Computed values

a-HfO₂/a-InGaZnO₄ stack, O atom (bonded to 3 Ga at 1.88 to 2.00 Å; 2.9 Å from the defect's centre; 4.8 Å into the amorphous InGaZnO4 from the other interface) at an O vacancy (charge 0; 6.5 Å into the amorphous InGaZnO4 from the interface) in a stack; PBEsol ΔSCF on HSE06 geometries (remark: atoms' shifts narrowly missed their lab check; one small model of the interface); ΔBE (O 1s, same atom, with defect minus without) -0.35 eV; ΔE_B^initial(O 1s) vs. the same atom without the defect -0.09 eV; core-hole screening contribution to the O 1s shift with respect to the same atom in the absence of the defect -0.26 eV
amorphous In-Ga mixed oxide with a molar In-to-Ga ratio of 1:2, O atom (neighbours Ga at 1.90 Å (which has 5 O), Ga at 1.91 Å (5 O), In at 2.15 Å (5 O)), pristine, quenched model 5; LAK ΔSCF on r2SCAN geometries (remark: not checked against measurements; a learned potential made the glass); oxygen 1s core-level binding energy minus its mean value in the film without defects -0.67 eV
bare, unpassivated (110) In₀.₅Ga₀.₅As, O atom (bonded to H and O, and to Ga of the surface) of intact adsorbed H2O2, at a coverage of 0.69/nm²; r2SCAN ΔSCF on r2SCAN+rVV10 geometries (remark: not checked against measurements; the alloy is an ordered stand-in; at best metastable, as a reacted form is lower; less sure, as electrons probably drifted into a level that the hole pulls down); O 1s CLS vs. gaseous H₂O₂ (O site bonded to H and O) -2.24 eV; final-state term of the O 1s core-level binding energy shift relative to the free H₂O₂ molecule, O bonded to H and O -3.75 eV
hexagonal La2O3 (P-3m1), Al on La's site next to a vacancy of O, charge 0, on the O site with 4 La at 2.37 to 2.45 Å, atom: O with 5 La at 2.38 to 2.87 Å, 3.4 Å from the defect; r2SCAN ΔSCF (remark: such values missed their lab check); O 1s XPS chemical shift vs. the equivalent site in the defect-free crystal -0.30 eV; O 1s core-level shift with respect to the site-averaged pristine bulk value -0.56 eV; initial-state O 1s binding-energy shift with respect to the corresponding site in the pristine crystal -0.32 eV; ΔE_B(O 1s) due to final-state effects (vs. the same site in the pristine host) 0.02 eV
amorphous Ga-Zn mixed oxide with a molar Ga-to-Zn ratio of 2:1, O atom (neighbours Ga at 1.84 Å (which has 4 O), Ga at 1.86 Å (4 O), Ga at 1.89 Å (5 O)), pristine, quenched model 3; HSE06 ΔSCF on r2SCAN geometries (remark: not checked against measurements; a learned potential made the glass); oxygen 1s core-level binding energy minus its mean value in the film without defects 0.43 eV
α-cristobalite SiO2(101) with 2.4 OSiMe3 and 2.4 OH per nm², O atom (in a molecule with no bond to the surface; bonded to C and Hf) of intact adsorbed Hf(MeCp)2Me(OMe), coverage 0.61 per nm²; PBEsol ΔSCF on r2SCAN+rVV10 geometries (remark: not checked against measurements; one of several forms of this termination); core-level O 1s binding-energy shift (relative to O bonded to C and Hf in gaseous Hf(MeCp)2Me(OMe)) -1.01 eV
HfO₂/SiO₂ dielectric stack on the (001) surface of Si₀.₇₅Ge₀.₂₅ constrained in plane to the Si lattice constant, O atom (bonded to 1 Si at 1.57 Å and 1 Hf at 2.10 Å with an angle of 139°; 2.6 Å from the defect's centre; 1.8 Å into the amorphous SiO2 from the SiO2/HfO2 interface nearest the channel's lower face) at interstitial H (charge -1; 2.0 Å into the amorphous SiO2 from the Si0.75Ge0.25/SiO2 interface at the channel's lower face) in a stack; HSE06 ΔSCF (remark: atoms' shifts narrowly missed their lab check; one small model of the interface; the alloy is an ordered stand-in; atoms move off their sites); E_B(O 1s) − mean E_B(O 1s, interior of defect-free a-SiO₂ on the upper channel face) -1.87 eV
rhombohedral LaAlO3 (R-3c), Bi substituting for Al, charge +2, atom: O with 1 Al at 1.89 Å, 1 Bi at 2.03 Å and 4 La at 2.51 to 3.11 Å, 2.0 Å from the defect; PBEsol ΔSCF on r2SCAN geometries (remark: such values missed their lab check); O 1s XPS chemical shift relative to the defect-free host 0.91 eV
glassy In₂O₃, hydroxyl's O at interstitial H (charge -1; with two electrons trapped on metals); r2SCAN ΔSCF (remark: a learned potential made the glass; without the cell's charged background, about 0.2 eV higher per unit of positive charge; most sites may ionize in a larger cell; some sites aren't minima in HSE06; most sites include a lasting rearrangement of the glass; most sites are probably less stable than at charge +1); average O 1s binding energy shift of 35 sites with respect to the O average in the defect-free film 1.23 eV; lowest O 1s core-level shift among 35 sites, relative to the mean O 1s binding energy of the defect-free film 0.48 eV; highest of 35 site-resolved oxygen 1s binding-energy shifts, with the oxygen mean in the defect-free film taken as zero 1.96 eV; average O 1s chemical shift for oxygen bonded to 2 In (4 sites, relative to the mean oxygen binding energy in the defect-free film) 1.19 eV; average O 1s chemical shift for oxygen bonded to 3 In (30 sites, relative to the mean oxygen binding energy in the defect-free film) 1.24 eV
amorphous HfO₂/monolayer MoS₂ stack, O atom (bonded to 1 H at 0.96 Å and 2 Hf at 2.10 to 2.16 Å; bonded to the added H; 1.1 Å into the amorphous HfO2 from the interface) at Cl on S's site with added H (charge 0; spin moment 2 μB; 0.5 Å into the monolayer MoS2 from the interface) in a stack; r2SCAN ΔSCF on HSE06+D3(BJ) geometries (remark: atoms' shifts narrowly missed their lab check; one small model of the interface; the mean of any spin-split line); ΔBE (O 1s, same atom, with defect minus without) 2.65 eV
SiO₂ on polar 4H-SiC surfaces, O atom (bonded to 2 Si at 1.64 to 1.66 Å with an angle of 163°; 3.5 Å from the defect's centre; 1.0 Å into the amorphous SiO2 from the interface at the Si face (0001) of 4H-SiC) at an O vacancy with added F (charge +1; 0.9 Å into the amorphous SiO2 from the interface at the Si face (0001) of 4H-SiC) in a stack; HSE06 ΔSCF (remark: atoms' shifts narrowly missed their lab check; one small model of the interface); oxygen 1s binding energy minus its average over the interior of the amorphous SiO₂ lacking the defect -0.05 eV
cubic Sc₂O₃, substitutional zirconium impurity at the scandium site (Zr(Sc)), charge +1, on the Sc site with 6 O at 2.08 to 2.16 Å, atom: O with 1 Zr at 2.08 Å and 3 Sc at 2.12 to 2.20 Å, 2.1 Å from the defect; r2SCAN ΔSCF (remark: such values missed their lab check); O 1s XPS chemical shift relative to the defect-free host 0.61 eV; initial-state O 1s binding-energy shift with respect to the pristine crystal 0.61 eV; screening contribution to the O 1s binding-energy shift with respect to the pristine crystal 0.00 eV